At the GGA-PBEsol level, AgCu3V6 (Amm2, no. 38) (+2% biaxial strain in the (100) plane) shows a DOS near E_F (about ±0.2 eV) of 0.840 states/eV per atom, an E(ε) − E(0) of 9.770 meV/atom and an average in-plane stress (tensile positive) of 5.702 GPa. According to GGA-PBEsol, Ni3ZrGe2Si2 (Pm, no. 6) (+3.6% shear strain between [010] and [100]) has a computed energy band gap of 0.00 eV. According to CAM-B3LYP, Hg2Cd4SeSTe4 (C222, no. 21) has a computed minimum vertical band gap of 3.149 eV. At the SevenNet-0 (machine-learned potential) level, SnHgCuAuTe4 (I-4, no. 82) shows a single-crystal elastic constant C44 of 11.08 GPa, a ν_VRH of 0.405, a polycrystalline P-wave velocity of 2.761 km s⁻¹, a v_t (polycrystal) of 1.104 km s⁻¹ and a θ_D from elastic constants of 116.3 K. At the BLYP level, RhMnTiGe (F-43m, no. 216) (remark: without LO-TO splitting) shows a top zone-centre optical mode of 224 cm^-1. At the PET-OMAD-S (machine-learned potential) level, Rh3Nb (P6_3/mmc, no. 194) shows a formation energy per atom of -0.56 eV atom⁻¹. At the GGA-PBEsol level, PdCoNi6 (Pmm2) shows a formation energy per atom of 0.04 eV atom⁻¹. According to r²SCAN, SnRaLiNaS4 (I-4, no. 82) has a computed energy band gap of 3.15 eV. At the GGA-PBEsol level, Sr2AsF (R-3m, no. 166) (remark: doubtful) shows an average electronic part of the relative permittivity of 6.511 and a direction-averaged n(0) of 2.552. According to HSE06, CoNiCaC2 (I-4m2, no. 119) has a cell volume per atom of 11.4 A^3/atom. According to LDA, krypton (Kr) (P6_3/mmc, no. 194) (-1% uniaxial strain along [1-100]) has a cell volume per atom of 37.6 A^3/atom. At the GGA-PBEsol level, TiCu2 (Cmcm) shows a DOS near E_F (about ±0.2 eV) of 0.873 states/eV per atom, a spin polarization near E_F of 13.46 % and a largest single-site spin moment (m_max) of 0.550 μB. According to MGGAC, FeReGe (P6_3/mmc, no. 194) has a DOS near E_F (about ±0.2 eV) of 0.832 states/eV per atom, a spin polarization near E_F of -52.66 % and a largest single-site spin moment (m_max) of 2.535 μB. According to HSE06, GaKSiS4 (I-4, no. 82) (I-4 order with 33% unlike pairs) has a crystallographic density D_x of 2.399 g/cm³, a mean nearest-neighbour distance of 2.278 Å, a cell parameter a of 6.544 Å and a unit-cell edge length c of 25.72 Å. At the LAK level, Ca4SbAsBr2 (I-4m2, no. 119) (remark: doubtful) shows a CBM effective mass of 0.43 m_0. At the r²SCAN level, Ru4OsCrTa6 (Immm, no. 71) (on the lattice of V6CrOsRu4) shows a DOS near E_F (about ±0.4 eV) of 0.650 states/eV per atom. According to LDA, Pd2PuSi2 (I4/mmm, no. 139) has a formation energy per atom of -0.82 eV atom⁻¹. According to r²SCAN, kyanite (Al2SiO5) (+1.5% uniaxial strain along [010]) has a CBM effective mass of 0.42 m_0. At the HSE06 level, Hf3Al (Pm-3n) shows a cell volume per atom of 20.8 A^3/atom. According to r²SCAN, AgPt2Sc (P4/mmm, no. 123) has a θ_D from elastic constants of 305.1 K. According to HSE06+D3(BJ), CH3SnNO (Pnma, no. 62) (remark: doubtful: it includes the strain energy of another functional's geometry) has a formation energy per atom of -0.11 eV atom⁻¹. According to RPA@r2SCAN, InCu2Ca (R-3m, no. 166) has a formation energy per atom of -0.16 eV atom⁻¹. At the r2SCAN+D3(BJ) level, Ta2Se (P4/nmm) shows a DOS near E_F (about ±0.2 eV) of 0.590 states/eV per atom. According to GW (G0W0 from HSE06), CdCs4As2 (R-3m, no. 166) has a computed minimum vertical band gap of 1.896 eV. At the GGA-PBEsol level, AuV (P4/mmm, no. 123) shows a DOS near E_F (about ±0.4 eV) of 1.132 states/eV per atom and a largest single-site spin moment (m_max) of 0.808 μB. At the HSE06 level, Zn3HgSSe3 (Cm, no. 8) (-1.2% biaxial strain in the (001) plane) shows a computed minimum vertical band gap of 1.581 eV. According to r2SCAN+rVV10, Ga3Al3P4As2 (P3m1) (remark: doubtful: it includes the strain energy of another functional's geometry) has a formation energy per atom of -0.57 eV atom⁻¹. According to GGA-PBEsol, GaScB2O6 (R-3, no. 148) has a formation energy per atom of -2.67 eV atom⁻¹. At the r²SCAN level, HfTiNbSn (P4mm) (+1.6% biaxial strain in the (001) plane) shows a DOS near E_F (about ±0.2 eV) of 0.655 states/eV per atom, an average Fermi velocity of 3.780 10⁵ m/s, an E(ε) − E(0) of 6.144 meV/atom and an average in-plane stress (tensile positive) of 3.106 GPa. According to MEAM (force field), PtCu3 (Pm-3m) (+3% uniaxial strain along [110]) has a cell volume per atom of 12.8 A^3/atom. At the BEEF-vdW level, RbK5As2 (P3m1) shows a formation energy per atom of -0.33 eV atom⁻¹. According to PET-OMat-S (machine-learned potential), Mg3SnGe5P6 (Cm) has a softest optical mode frequency at q = 0 (negative if unstable) of 74.32 cm^-1.